Within HSE06 on r2SCAN geometries, an H atom (neighbours Zn at 1.79 Å (which has 3 O), In at 1.94 Å (5 O); nearest O at 2.73 and 2.86 Å) at an O vacancy holding one H (charge +1; as H on metal; the missing O was bonded to 1 In, 1 Ga and 1 Zn; nearest metals Zn at 1.8 Å, In at 2.0 Å, Ga at 2.8 Å, Zn at 3.0 Å and Zn at 3.3 Å) in InGaZnO4 (amorphous, low density, 5.24 g/cm³) (remark: such values missed their lab check, which had only other elements; a learned potential made the glass; the structure isn't a minimum in HSE06) is found to have a ²H QCC (C_Q) of 0.058 MHz and an electric field gradient asymmetry parameter of 0.09.